DFT results

amorphous SiO2 with 4.1 OH per nm², reaction O-H* + Hf(MeCp)2Me(OMe) → O-Hf(MeCp)2Me* + MeOH (Hf(MeCp)2Me(OMe) = methoxo(methyl)bis(methylcyclopentadienyl)hafnium) at a full inhibitor layer of (dimethylamino)trimethylsilane (bound by SiMe3(NMe2) + H* → SiC3H9* + C2H7N; 2.8 per nm²), 1.45 nm² cell, gas at 10 Pa
functional: transition-state theory on HSE06-D3(BJ)//r²SCAN+rVV10
remark: not checked against measurements; a higher saddle may lie on the way; a spectator ligand has slipped on or left its metal; one patch of a glass that a learned potential made; the slab has a lower form; with estimated vibrations
log10(r_net / s⁻¹) per site at 150 °C, competing reactions neglected: -35.5
log10(r_net / s⁻¹) per site at 250 °C, competing reactions neglected: -29.6
log10(r_net / s⁻¹) per site at 350 °C, competing reactions neglected: -25.6